Computed values

r2SCAN run on monoclinic Pd2As (Cc, no. 9), neutral Pd_{As} (8-fold site), supercell of 36 atoms finished: mean outward shift of the defect site's first shell of neighbours = 0.081 Å, largest shift of a host atom = 0.385 Å
r2SCAN run on monoclinic ScCu9In2 (C2/m, no. 12), neutral v_{In}, supercell of 36 atoms finished: mean outward shift of the defect site's first shell of neighbours = -0.028 Å, largest shift of a host atom = 0.227 Å